Calculated properties

Calculations on the initial uptake of bis(ethylcyclopentadienyl)ruthenium after the inhibitor butanal (100 Pa; a full layer wherever it stays) on clean W(110) vs. methylated amorphous SiO2 as a proxy for SiOCH, with Si-CH3 and OH densities of 2.8 and 1.4 nm⁻² (precursor at 10 Pa) with transition-state theory on optB88-vdW//r²SCAN+rVV10 (no better than guessing on published processes) (remark: r2SCAN+rVV10 missed its lab check on sticking probabilities; first steps on ideal surfaces, not a film's selectivity; one patch of a glass that a learned potential made; the slab may have a lower form; this approach missed its lab check on selectivity; uptake on SiOCH may be too high; uptake on W(110) may be too high) yield a log10 of the uptake rate on W(110) over that on SiOCH (250 °C) of -3.1 and a log10 of the uptake rate on W(110) over that on SiOCH (350 °C) of -3.5.